First-principles data

compound, space group, case, method, remark, result
rhombohedral barium metatitanate, "R3m, No. 160", H interstitial (Hᵢ), DD-RSH-CAM, a lower state may be missing; a further charge may be stable; not checked against measurements, highest stable charge 1 e; lowest stable charge 0.00 e
pair of neutral B and Fe atoms in vacuum, -, "lowest electronic state found, relative to the separate atoms", scalar-relativistic CCSD(T), not checked against measurements, interaction energy (0.8 Å apart) 49.47 eV; interaction energy (0.9 Å apart) 27.61 eV; interaction energy (1 Å apart) 15.15 eV; interaction energy (1.1 Å apart) 7.997 eV; interaction energy (1.2 Å apart) 3.840 eV; interaction energy (1.3 Å apart) 1.196 eV
gaseous GaMe(NiPr2), -, name: (diisopropylamido)(methyl)gallium, binary-encounter-Bethe (BEB) theory on Hartree-Fock orbitals with an ωB97M-V threshold, not checked against measurements, peak total electron-impact ionization cross section 24.0 Å²; electron energy at the peak of the ionization cross section 75 eV
clean α-Al₂O₃(0001) surface, -, "Si atom (in C6H16NSi; bonded to 2 H and N, and to O of the surface) of reacted SiH3(NiPr2) (split into C6H16NSi (on Al and O) and H (on Al)), coverage 0.73 per nm²", HSE06 ΔSCF on r²SCAN+rVV10 geometries, not checked against measurements; other products may be lower, core-level Si 2p3/2 binding-energy shift (relative to Si bonded to 3 H and N in gaseous SiH3(NiPr2)) 0.69 eV
gas-phase dissociative electron attachment e⁻ + Si(OMe) → Si + OCH3⁻, -, -, CCSD(T)//ωB97X-D3(BJ), not checked against measurements, thermochemical threshold energy at 0 K 3.00 eV
InGaZnO₄ (amorphous), -, "O atom (of a hydroxyl; neighbours In at 2.10 Å (which has 5 O), Ga at 2.22 Å (5 O), In at 2.28 Å (7 O); H at 1.011 Å; 1.01 Å from the defect) at interstitial H (charge -1; as a hydroxyl; nearest metals In at 2.4 Å, Zn at 2.5 Å, Ga at 2.6 Å, Zn at 2.9 Å and In at 3.0 Å)", r2SCAN meta-GGA, "such values missed their lab check; a learned potential made the glass; the structure isn't a minimum in HSE06; it may ionize in a larger cell; metals trap two of the electrons, and in HSE06 such forms are almost never as stable as charge +1; the sign means little, as η is near 1", quadrupole coupling C_Q of ¹⁷O 5.59 MHz; field-gradient asymmetry η 0.78
gas-phase dissociative electron attachment e⁻ + AuMe(PF3) → AuMe⁻ + PF3, -, -, r²SCAN-D4//ωB97X-D3(BJ), not checked against measurements, thermochemical threshold energy at 0 K 0.94 eV
PdSi(010) surface (MnP prototype) with one nitrogen adatom per simulation cell, -, 137 Å² surface cell, r2SCAN meta-GGA, -, mean Pd-N bond length between added atoms and the substrate 2.40 Å; mean Si-N bond length between added atoms and the substrate 1.73 Å
LaAuAl, "Pnma, No. 62", "r2SCAN structure, axes b < c < a", r²SCAN + Boltzmann transport with a constant mean free path, "this method missed its lab check; the bands' parts of the mean Hall coefficient nearly cancel, so unequal scattering could change even its sign", ordinary weak-field Hall coefficient at 295 K (negative if electron-like) (field along a) 0.945 ×10⁻¹⁰ m³/C; ordinary weak-field Hall coefficient at 295 K (negative if electron-like) (field along b) -0.917 ×10⁻¹⁰ m³/C; ordinary weak-field Hall coefficient at 295 K (negative if electron-like) (field along c) 2.67 ×10⁻¹⁰ m³/C; ordinary weak-field Hall coefficient at 295 K (negative if electron-like) (averaged over directions) 0.899 ×10⁻¹⁰ m³/C
amorphous gallium-zinc oxide (1:1 Ga:Zn), -, "O atom (bonded to 2 Ga; 2.80 Å from the defect) at an O vacancy holding one H (charge -1; as H on metal; the missing O was bonded to 1 Ga and 3 Zn; nearest metals Ga at 1.5 Å, Zn at 1.7 Å, Zn at 1.8 Å, Zn at 2.0 Å and Ga at 3.3 Å)", r2SCAN meta-GGA, "not checked against measurements; a learned potential made the glass; metals trap two of the electrons, and in HSE06 such forms are almost never as stable as charge +1; without the cell's charged background, about 0.2 eV higher per unit of positive charge; with the core hole its sign may differ", initial-state O 1s binding-energy shift (relative to its element's mean in the defect-free film) -0.77 eV; initial-state O 1s binding-energy shift (relative to the same atom without the defect) -0.21 eV
F⁻ production by DEA to gas-phase TiF₄(PH₃) with TiF₃(PH₃) as the neutral fragment, -, -, r²SCAN-D4//ωB97X-D3(BJ), not checked against measurements, thermochemical threshold energy at 0 K 2.54 eV
amorphous In-Ga-Zn oxide (In:Ga:Zn = 2:2:1), -, "O atom (bonded to 2 In and 1 Ga; 3.93 Å from the defect) at interstitial H (charge -1; as a hydroxyl; nearest metals Ga at 2.3 Å, In at 2.5 Å, In at 2.7 Å, In at 2.9 Å and Zn at 3.2 Å)", HSE06 on r²SCAN geometries, "such values missed their lab check; a learned potential made the glass; metals trap two of the electrons, and in HSE06 such forms are almost never as stable as charge +1", quadrupole coupling C_Q of ¹⁷O 4.77 MHz
Ge-Si bond breaking by OH⁻(aq) in SiGe modeled as a Ge(OH)₃-SiH₃ cluster, -, "3 further explicit waters, etchant at 1 mol/L, associative path", DLPNO-CCSD(T)/CBS//B3LYP-D4 plus ωB97M-V/SMD solvation, this method missed its lab check, "Gibbs energy of the reactant complex relative to the separated reactants (25 °C) 6.3 kJ/mol; Gibbs energy of the first transition state relative to the separated reactants (Ge-O forms, 25 °C) 32.3 kJ/mol; Gibbs energy of the first intermediate relative to the separated reactants (adduct, 25 °C) 20.9 kJ/mol; Gibbs energy of the second transition state relative to the separated reactants (Ge-Si breaks, 25 °C) 84.9 kJ/mol; Gibbs energy of the second intermediate relative to the separated reactants (with the bond broken and a new group on the center, 25 °C) 78.8 kJ/mol; Gibbs energy of the third transition state relative to the separated reactants (H transfer, 25 °C) 86.6 kJ/mol"
elemental silicon-I, -, "substitutional Pd impurity (Pd_Si), charge -1, spin 1/2, about C1 symmetry, nucleus: Si with 4 Si at 2.35 to 2.36 Å, 5.97 Å from the atom with the most spin", DD-PBE0 on HSE06 geometries, not the lowest state that a search found; the ground state is unsure, net spin on the atom (in its Voronoi cell) 0.034 electrons
"Al,F-codoped t-Hf₀.₅Zr₀.₅O₂ (P42/nmc) with 12.5% Al on the cation sublattice and 6.25% F on the anion sublattice", -, "stress-free, one quasi-random Hf14Zr14Al4O60F4 cell", DFT-LDA, "the same calculation in r2SCAN+rVV10 missed its lab check; the tetragonal cell is distorted, and is tetragonal only on average", mean static permittivity (at fixed strain) 32.1; lowest principal static permittivity (at fixed strain) 19.1; middle principal static permittivity (at fixed strain) 36.9; highest principal static permittivity (at fixed strain) 40.4
NiAl, Pm-3m, Mo on Ni's site, RPBE + defect scattering theory, not checked against measurements, residual resistivity in the dilute limit 13.1 μΩ cm per at.%
"RuCp2 adsorbed on hydroxylated monoclinic HfO2(-111), with 2.3 terminal OH and 2.3 bridging OH per nm²", -, "coverage 0.76 per nm², intact", RPBE-D3//r²SCAN+rVV10, not checked against measurements, adsorption energy (negative if bound) -0.66 eV
Cu→Ir substitution (Cu in place of Ir) at the Σ3 (112)[11̄0] symmetric tilt GB in CsCl-structure IrAl, -, "most stable site, one solute atom per 0.88 nm²", r2SCAN meta-GGA, -, shortest Cu-Al distance from the solute 2.48 Å; shortest Cu-Ir distance from the solute 2.67 Å; Bader charge of the Cu solute -0.60 e; Voronoi volume of the Cu solute 13.6 Å³
bare Al(111), -, "surface Al atom (bonded to 6 Al, and to N of the adsorbate; 0.3 Å above the adsorbate-free surface's top heavy atom) beside the adsorbed product of the step SiMe3* → SiMe2* + Me* (earlier: SiMe3(NMe2) dissociates at its bond to NMe2), coverage 0.91 per nm²", r²SCAN on r²SCAN+rVV10 geometries, the product may have lower forms, "Bader charge of Al (ground state) 0.74 e; Bader charge of Al (with the core hole, counting its charge) -0.40 e"
CsCl-type ScAg, -, r2SCAN structure, r²SCAN + Boltzmann transport with a constant relaxation time, this method missed its lab check on Hall coefficients for a constant mean free path, ordinary weak-field Hall coefficient at 295 K (negative if electron-like) 0.454 ×10⁻¹⁰ m³/C
MgO, Fm-3m, "N on O's site, charge +1, 2 unpaired electrons, no free-carrier scattering, 1e20 defects/cm³", HSE06 (partly with r²SCAN force constants) + T-matrix and Boltzmann transport, the same calculation in r2SCAN missed its lab check on dopants that give free carriers; leaves out scattering by the defect's spin or reorientation, lattice thermal conductivity at 300 K (with only the defect's mass change) 54.8 W/(m K)
non-crystalline Ta₂O₅ with 4.7 surface OH groups per square nanometer, -, "reaction [C2H5O]* + MoCl5 → Cl* + [C2H5O]MoCl4 at a full inhibitor layer of ethanol (bound by EtOH + OH* → C2H5O* + H2O; 4.7 per nm²), 1.27 nm² cell, gas at 10 Pa", transition-state theory on HSE06-D3(BJ)//r²SCAN+rVV10, not checked against measurements; in the adsorbed product the ligand only bridges to the surface; one patch of a glass that a learned potential made; the slab has a lower form; with estimated vibrations, Arrhenius activation energy of desorption of the gaseous product (400 °C) 0.97 eV; log10 of the rate constant of desorption of the gaseous product in s⁻¹ (400 °C) 11.2
ZrO₂ with the monoclinic P21/c structure and 6.25% cationic substitution by Ce, -, "clamped to the polar phase's (001) plane at -3% biaxial strain, in its own lowest orientation, one quasi-random Zr30Ce2O64 cell", DFT-LDA, not checked against measurements; the monoclinic phase is strongly distorted, shortest edge of the pseudocubic cell 4.892 Å; middle edge of the pseudocubic cell 5.072 Å; longest edge of the pseudocubic cell 5.424 Å
an isolated pair of neutral Mg and Ga atoms, -, "lowest electronic state found, head-on collision, by centre-of-mass energy", scalar-relativistic MP2, not checked against measurements, distance of closest approach (at 1 eV) 2.112 Å; distance of closest approach (at 3 eV) 1.861 Å; distance of closest approach (at 10 eV) 1.494 Å; distance of closest approach (at 30 eV) 1.172 Å; distance of closest approach (at 100 eV) 0.890 Å; distance of closest approach (at 300 eV) 0.675 Å
SiON wet-etch step in which HF cleaves the Si-O bond of the model cluster Si(NHSiH₃)(OSiH₃)(OH)-OSiH₃ in water, -, "3 further explicit waters, etchant at 1 mol/L, associative path", PBE0-D3(BJ)/SMD//B3LYP-D4, this method missed its lab check, "Gibbs energy of the reactant complex relative to the separated reactants (25 °C) 22.3 kJ/mol; Gibbs energy of the first transition state relative to the separated reactants (Si-F forms, 25 °C) 57.3 kJ/mol; Gibbs energy of the first intermediate relative to the separated reactants (adduct, 25 °C) 49.3 kJ/mol; Gibbs energy of the second intermediate relative to the separated reactants (adduct, 25 °C) 45.8 kJ/mol; Gibbs energy of the third intermediate relative to the separated reactants (adduct, 25 °C) 45.6 kJ/mol; Gibbs energy of the product complex relative to the separated reactants (25 °C) 16.3 kJ/mol"
"bare germanium (001) wafer surface, 2×1 reconstructed", -, "reaction SiH2Cl2(g) → SiHCl2* + H* (dissociative adsorption) at neighbouring atoms of two dimers in one row (bare Ge and bare Ge), 2.56 nm² cell", transition-state theory on RPBE//r²SCAN+rVV10, r2SCAN+rVV10 missed its lab check on barriers, "log10 of the rate of crossing the barrier in s⁻¹ (from the gas at 1 Torr, per free site, 300 °C) -5.1; log10 of the rate of crossing the barrier in s⁻¹ (from the gas at 1 Torr, per free site, 400 °C) -4.2; log10 of the rate of crossing the barrier in s⁻¹ (from the gas at 1 Torr, per free site, 500 °C) -3.5"
gaseous Cu(NH2), -, name: amidocopper, binary-encounter-Bethe (BEB) theory on Hartree-Fock orbitals with an ωB97M-V threshold, not checked against measurements; Hartree-Fock's electronic state may differ from DFT's, total electron-impact ionization cross section at 10 eV 0.231 Å²; total electron-impact ionization cross section at 12 eV 0.583 Å²; total electron-impact ionization cross section at 15 eV 1.20 Å²; total electron-impact ionization cross section at 20 eV 2.35 Å²; total electron-impact ionization cross section at 30 eV 3.90 Å²; total electron-impact ionization cross section at 50 eV 5.41 Å²
a bilayer of α-In2Se3 (fourfold side down) on α-In2Se3 (fourfold side up) sliding from AcBbA BcCaB to AcBbA CaAbC stacking, -, "at +1% biaxial strain, sites lettered from the bottom, anions in capitals", rev-vdW-DF2, "the same calculation in r2SCAN+rVV10 missed its lab check; a layer's own planes slip at some shifts, so it may keep its form only by symmetry; sensitive to the choice of valence shells", width of a shear domain wall (Frenkel-Kontorova model) 3.35 nm
an N dangling bond (backed by two Si) near the interface of Si4O5N2 on Si(001), -, "4.6 Å into the amorphous Si4O5N2 from interface 2, total charge 0, reaction: N-H + H′2 → N-H′ + HH′", r²SCAN + transition-state theory with a kT/h prefactor, one path at one site in one model; not checked against measurements, log10 of the zero-point-corrected reverse rate per second (at 125 °C) -25.0; log10 of the zero-point-corrected reverse rate per second (at 400 °C) -9.3
protolytic elimination of HCl from SiCl₄ + (CH₃)₃CNH₂ to form SiCl₃NHC(CH₃)₃ in the gas phase, -, -, ωB97X-D3(BJ), -, reaction entropy at 298 K and 1 bar -11.9 J/(mol K); zero-point contribution to the reaction enthalpy -11.2 kJ/mol
adsorbed AlHI₂ on the Al-terminated γ-TiAl(110) surface, -, -, rev-vdW-DF2, -, zero-point energy change on adsorption 0.03 eV; net Bader charge on the adsorbate -1.25 e; work function change on adsorption (one adsorbate per 1.37 nm²) 0.35 eV; highest harmonic wavenumber of the adsorbate 1262 cm-1
amorphous indium-gallium oxide (1:2 In:Ga), -, "O atom (bonded to 3 Ga; 2.12 Å from the defect) at an O vacancy (charge +2; the missing O was bonded to 1 In and 2 Ga; nearest metals In at 1.9 Å, Ga at 2.0 Å, Ga at 2.1 Å, In at 3.3 Å and In at 3.4 Å)", LAK on r²SCAN geometries, "such values missed their lab check; a learned potential made the glass; includes a lasting rearrangement of the glass; the sign means little, as η is near 1", quadrupole coupling C_Q of ¹⁷O -3.79 MHz